Computed values

crystal  space group  case  theory  remark  cell volume per atom [A^3/atom]
CGeSi4  Cm  -  DFT-LDA  -  16.2
Hg3MgSe3Te  P3m1  -  MACE-MPA-0 (machine-learned potential)  -  31.5
ZnCd2Se3  I-4m2  at 3 GPa  PET-OMat-S+D3(BJ) (machine-learned potential)  -  25.3
InRu2Y3  P4/mmm  -  BEEF-vdW  -  22.4
NiCo2Ba6Ge3  Cm  -  r2SCAN meta-GGA  doubtful  37.1
Al3RhTi2  P3m1  -  r2SCAN meta-GGA  -  15.9
FeMnV2  Fm-3m  -  SevenNet-0 (machine-learned potential)  -  11.8
SnGe3C2  Cm  -  HSE06 hybrid DFT  -  16.3
Zn3MgO4  P-43m  at 6 GPa  PET-MAD-S 1.6+D3(BJ) (machine-learned potential)  -  11.2
PbCaSe2  P4/mmm  -  r2SCAN meta-GGA  -  28.0
SnAg2CuAu2  R3m  -  HSE06 hybrid DFT  doubtful: this method may have relaxed the cell to another structure than the given one  19.0
InSn  P4/mmm  at 3 GPa  HSE06 hybrid DFT  -  25.7
Ba2H2BrI  P4mm  -  PBEsol+D3(BJ)  -  24.7
GaBNP  P3m1  -3% biaxial strain in the (10-10) plane  vdW-DF-cx  -  11.4
Nb4Rh4SbP3  P-43m  -  HSE06 hybrid DFT  -  17.1
SiSn  Pmma  +2.4% biaxial strain in the (001) plane  PET-OMAD-S (machine-learned potential)  -  27.2